Compound, Symmetry, Case, Functional, Result
hexagonal Ir₂Cu₃Al₃, "P6̄m2, no. 187", -, DFT (PBE), density of states within about 0.2 eV of the Fermi level 0.411 states/eV per atom
WTe₂, -, "atomically thin sheet, +1% uniaxial strain in its plane, at right angles to a shortest lattice vector", DFT (PBE), "density of states within about 0.2 eV of the Fermi level 0.170 states/eV per atom; energy relative to the unstrained cell 1.121 meV/atom; uniaxial stress, positive in tension 1.052 N/m"
hexagonal CsLuMn₂O₆, "P6̄m2, no. 187", at 1.5 GPa, DFT (PBE), density of states within about 0.2 eV of the Fermi level 0.163 states/eV per atom; spin polarisation near the Fermi level 21.07 %; largest spin moment on one atom 2.642 μB
CaCu5-type LaNi5, P6/mmm, "+1% biaxial strain in the (0001) plane, other dimensions held", DFT-LDA, "density of states within about 0.2 eV of the Fermi level 1.022 states/eV per atom; spin polarisation near the Fermi level -24.66 %; largest spin moment on one atom 0.288 μB; energy relative to the unstrained cell 3.213 meV/atom; mean in-plane stress, positive in tension 3.668 GPa"